Calculated properties

[HSE06] (001) Sr2Pd2In3 surface (C2/m, No. 12), 20.9 Å thick: density of electronic states g(E) within roughly 0.2 eV on either side of the Fermi level = 0.412 states/eV per atom
[r2SCAN] Cu7In6 (R-3m), (10-11) surface, 13.3 Å film: average nearest-neighbor distance = 2.616 Å, extent of the slab's atomic coordinates along the surface normal = 13.02 Å, minimum distance between any two atoms = 2.443 Å
[HSE06] Y3NiCu2Al3 (P-62m, No. 189) (remark: doubtful: it includes the strain energy of another functional's geometry): formation energy = -0.55 eV per atom
[HSEsol] (010) SnSi6C surface (Cm, No. 8), 7.3 Å thick: calculated energy band gap = 0.25 eV
[r²SCAN+D3(BJ)] Hf5S3Se5Te2 (P3m1, No. 156), Br(Se) defect (site 2 of 5), substituted fraction x = 1/15: length of lattice vector a = 3.747 Å, c-axis lattice parameter = 31.25 Å, average distance from the dopant site to its 3 nearest neighbors = 2.794 Å, volume change per atom = -0.113 %
[r2SCAN] LiLa2FeO6 (R-3, No. 148), Ge(O) defect, substituted fraction x = 1/24 (remark: not the ground state): M_tot per cell = 16 μB, largest single-site spin moment (m_max) = 3.182 μB
[r2SCAN] (110) NiCu3 surface (P4/mmm, No. 123), 8.8 Å thick: specific surface energy = 1.98 J/m^2
[HSE06] (10-10) BaPdIn surface (P-62m, No. 189), 13.4 Å thick: calculated energy band gap = 0.00 eV
[r2SCAN] Hf3Ru4Fe (P4/mmm, No. 123), neutral Vac(Hf) defect (8-fold site), 32-atom simulation cell (remark: doubtful): M_tot per cell = 17.66 μB
[r2SCAN] LaAu2Zn2 (I4/mmm, No. 139), Mg(Zn) defect, substituted fraction x = 1/10: length of lattice vector a = 4.154 Å, c-axis lattice parameter = 12.19 Å, average distance from the dopant site to its 8 nearest neighbors = 2.813 Å, volume change per atom = 0.838 %
[LDA] (11-20) Ti4GaAlN2 surface (P-6m2, No. 187), 4.5 Å thick: workfunction = 3.51 eV
[HSE06] NiLiK2F6 (Fm-3m), rubidium substitutional on potassium, sublattice concentration 1/6: M_tot per cell = 3 μB, largest single-site spin moment (m_max) = 0.865 μB
[HSE06] (10-10) IrRhPd surface (P-3m1, No. 164), 4.7 Å thick: calculated energy band gap = 0.00 eV
[SevenNet-l3i5 (machine-learned potential)] Sc3GaO (P63/mmc), (10-10) surface, 10.5 Å film: specific surface energy = 1.14 J/m^2
[mBEEF] (100) SrAuCuGe2 surface (I-4m2, No. 119), 10.9 Å thick (remark: doubtful): density of electronic states g(E) within roughly 0.2 eV on either side of the Fermi level = 0.474 states/eV per atom
[PET-OMat-S (machine-learned potential)] Co3Rh5Zn4B4 (P1): formation energy = -0.31 eV per atom
[MVS] (010) ScAlGe surface (Cmcm, No. 63), 9.8 Å thick: density of electronic states g(E) within roughly 0.2 eV on either side of the Fermi level = 0.284 states/eV per atom
[MS-B86bl] rock-salt TaC: calculated energy band gap = 0.00 eV
[r²SCAN+D4] (010) AuCu4 surface (Immm, No. 71), 7.1 Å thick: workfunction = 4.49 eV
[r²SCANh] orthorhombic LaTaO4, C(O) defect (site 3 of 4), substituted fraction x = 1/16: calculated electronic gap between occupied and empty levels = 1.909 eV, M_tot per cell = 2 μB, largest single-site spin moment (m_max) = 1.102 μB
[r2SCAN] LaIr4B4 (P4_2/n, No. 86): density of electronic states g(E) within roughly 0.4 eV on either side of the Fermi level = 0.303 states/eV per atom
[r2SCAN] Cs3RbCa2H8 (Amm2, No. 38): conduction-band effective mass = 0.74 m0
[r2SCAN] Cd3Zn2Te5 (Cm), (010) surface, 8.9 Å film: electron affinity = 3.52 eV
[PBEsol] Sr2MgZnBi4 (I-4m2): K0 = 36 GPa
[r²SCAN+rVV10] CoPS3 (C2/m, No. 12), ultrathin sheet, 2-layer-thick film: average nearest-neighbor distance = 2.152 Å, thickness d from the bottommost to the topmost atom = 8.883 Å, average interlayer distance d = 6.037 Å
[SOGGA] (110) MgAg2Cu surface (Fm-3m, No. 225), 6.7 Å thick (remark: doubtful: the k-mesh, or the interpolation on it, may be too coarse): workfunction = 4.19 eV
[r2SCAN] (100) Cu2MnSiS4 surface (I-42m, No. 121), 7.9 Å thick: net magnetization = 0.62 μB/atom
[r2SCAN] (110) NiAgAl2 surface (P4/mmm, No. 123), 12.3 Å thick: workfunction = 4.59 eV
[HSE06] Na2GeS3 (P2_1/c, No. 14), As(S) defect (5-fold site), substituted fraction x = 1/12: length of lattice vector a = 6.980 Å, lattice parameter b = 15.65 Å, c-axis lattice parameter = 5.826 Å, average nearest-neighbor distance at the doped site = 2.359 Å, volume change per atom = 1.930 %
[r2SCAN] HfTi2Cu3Ga3 (Amm2, No. 38): formation energy = -0.36 eV per atom
[HSE06] (001) BaSrGe3 surface (Cmcm, No. 63), 8.4 Å thick: density of electronic states g(E) within roughly 0.2 eV on either side of the Fermi level = 0.324 states/eV per atom
[GAM] Ca2Pd3Al4Ge (P-4m2, No. 115), Y(Ca) defect, substituted fraction x = 1/8 (remark: doubtful: it includes the strain energy of another functional's geometry): energy of substitution = -1.19 eV